Computed values

We ran r²SCAN on the point defect Ruᵢ in monoclinic hafnium oxide (space group P2₁/c) (spin state with total moment 2 μB for defect charge +4 and 1 μB for defect charge +3) (remark: an unsure charge correction; such energies were too low in their lab check) and found that its vertical transition energy for radiative electron capture, initial charge state +4 is 3.29 eV.